LaCo2Zn5, (010) film, about 7 Å thick (on the ordered crystal's own axes), with Ag for the outermost Zn
functional: DFT-HSE06
computed band gap Eg: 0.00 eV

W2Nb2S3Se5 [Pm], v_Se⁰ (site 3 of 5), 24-atom supercell, referenced to the pure elements
functional: rVV10
defect formation energy: 3.01 eV

indium aluminum nitride (InAlN2) [Cm]
functional: DD-r²SCANH
computed maximum bandgap in the neighbourhood of the Fermi energy: 2.960 eV
computed electronic gap between occupied and empty levels: 2.960 eV
measured: Al0.5In0.5N (alloy, wurtzite, P63mc): optical gap = 2.56 eV (film, sputtered on sapphire, degenerate n-type 10^20-10^21 cm-3, Burstein-Moss shifted)

Na2TiF6 [P-31m]
functional: PET-MAD-S 1.6 (machine-learned potential)
ΔEf: -3.48 eV atom⁻¹

calcium copper sulfide (CaCu3S3) [R-3], Ba_Ca, on 1 of 8 sublattice sites
functional: r²SCAN+SOC
remark: doubtful: it includes the strain energy of another functional's geometry
energy of substitution: 0.56 eV

CaRb2Cl2I2 [I4/mmm]
functional: PET-MAD-S 1.6 (machine-learned potential)
lowest zone-center optical phonon frequency (negative if imaginary): 32.25 cm-1

Zr-Cu-Al compound ZrCuAl [P-62m]
functional: PET-OMat-S (machine-learned potential)
polycrystalline shear modulus in the Voigt-Reuss-Hill approximation: 58.49 GPa
Young's modulus (Voigt–Reuss–Hill average): 150.2 GPa
elastic stiffness constant C11: 177.8 GPa
elastic stiffness constant C12: 65.54 GPa
elastic stiffness constant C13: 100.6 GPa
elastic stiffness constant C33: 157.2 GPa

Sn4Sb3Te [Cmmm], Se_Te, on 1 of 4 sublattice sites
functional: DFT-HSE06
energy of substitution: -0.14 eV

zirconium cobalt silicide (ZrCoSi2) [Immm], Nb_Zr (14-fold site), on 1 of 8 sublattice sites
functional: DFT-PBEsol
remark: doubtful: it relaxed to a cell whose proportions differ from the given one's by over 8%
energy of substitution: 1.66 eV

HgRb2GeSe4(100) surface [I-4], 11.6 Å thick film
functional: DFT-r2SCAN
E_surf: 0.18 J m⁻²

YHfNi [P4/nmm], (101) surface, 14.6 Å film
functional: DFT-PBEsol
computed band gap Eg: 0.00 eV

Ba-Mg-Zn compound BaMgZn2 [R-3m]
functional: DFT-PBEsol
electronic DOS in a window of about ±0.4 eV centered on the Fermi energy: 0.734 states/eV per atom
polycrystalline shear modulus in the Voigt-Reuss-Hill approximation: 11.79 GPa
Young's modulus (Voigt–Reuss–Hill average): 31.60 GPa
elastic stiffness constant C11: 69.42 GPa
elastic stiffness constant C12: 26.68 GPa
elastic stiffness constant C13: 16.55 GPa